Calculated properties

formula & symmetry & system & theory & remark & result \\
\hline
wurtzite ZnTe & P63mc & +2.4% biaxial strain in the (10-10) plane, other dimensions held & r²SCAN & - & strain energy E_s 11.48 meV atom⁻¹; average in-plane stress (tensile positive) 2.541 GPa \\
trigonal S5SeTaTi2 & P3m1 & - & rVV10 & - & formation energy from the elements -1.2 eV atom⁻¹ \\
triclinic Cu4S3Se5Si2Zn2 & P1 & - & r2SCAN+D3(BJ) & doubtful & one-third of the trace of the high-frequency dielectric tensor 7.435; isotropically averaged refractive index n(λ → ∞) 2.727 \\
hafnon (HfO4Si) & - & -2% isotropic strain within the (110) plane & SevenNet-l3i5 (machine-learned potential) & - & strain energy E_s 8.794 meV atom⁻¹; average in-plane stress (tensile positive) -6.455 GPa \\